Simulation summary

formula; case; method; isotropic ¹³C hyperfine coupling a [MHz]; axial ¹³C hyperfine coupling b (A∥ = a + 2b) [MHz]; net spin on the atom (in its Voronoi cell) [electrons]
4H-silicon carbide; Ga_Si, 4H polytype, charge 0, spin 1/2, on the hexagonal site of Si, about C1 symmetry, nucleus: C with 4 Si at 1.89 to 1.90 Å, 6.05 Å from the atom with the most spin; DD-PBE0 on HSE06 geometries; 4.64; 6.74; 0.059